PET-MAD-S 1.6 (machine-learned potential) run on Ta2TiGe2Si4 (space group C222), (001) surface, 13.4 Å film finished: γ_surf = 2.38 J/m2
MACE-MPA-0 (machine-learned potential) run on LaSi2NbO8 (space group No. 119) (remark: without LO-TO splitting) finished: ω_max(Γ) = 986 cm⁻¹
DFT-PBEsol run on CsRbClI (space group R3m), (11-20) surface, 7.7 Å film finished: E_vac − E_VBM = 5.07 eV
PBE0@PBE run on SnGeSe2, 2D sheet finished: EA = 3.49 eV
PET-OMat-S (machine-learned potential) run on Cd4HgSSe4 (space group No. 160) finished: lowest zone-centre optic mode frequency (negative when imaginary) = 20.86 cm⁻¹
PW91 run on HfTiO4 (space group No. 119), (100) surface plane, 3.9 Å thick layer (remark: doubtful: it includes the strain energy of another functional's geometry) finished: γ_surf = 0.64 J/m2
DFT (LDA) run on GeSi3 (space group No. 42), (100) surface plane, 5.8 Å slab, dangling bonds saturated with H finished: surface energy referenced to the bulk and molecular H2 = 0.061 J/m2
DFT-PBE run on TiB (space group Pnma), (001) surface, 4.6 Å film finished: work function φ = 3.83 eV
DFT-PBE run on C4AsP3Te2, 2D sheet finished: N(E) within ~0.4 eV of E_F = 0.220 states/eV per atom
DFT-PBEsol run on LiAg (space group No. 123) finished: volumetric mass density = 6.291 g/cm³, average nearest-neighbour interatomic distance = 2.700 angstrom, mean nearest-neighbour (NN) distance of lithium for a coordination number of 12 = 2.836 angstrom, mean nearest-neighbour (NN) distance of silver for a coordination number of 12 = 2.836 angstrom; vs measured: LiAg (CsCl type, Pm-3m): density 5.99 g/cm³
DFT (LDA) run on WS2, 2D sheet finished: largest normal-mode wavenumber at the simulation cell's Brillouin-zone center = 442.0 cm⁻¹
DFT (LDA) run on r-BN (space group R3m), sheet, 1 layer finished: hole effective mass (harmonic mean over directions) = 0.618 m0